Calculated properties

rSCAN predicts that Nb2S5 [Pbam] has an electron effective mass of 0.38 m_e.